gas-phase dissociation SiCl2(C2H4)⁻ (rearranged) → SiCl(C2H4)⁻ + Cl by ωB97M-V//ωB97X-D3(BJ) (remark: not checked against measurements) → dissociation energy at 0 K 2.94 eV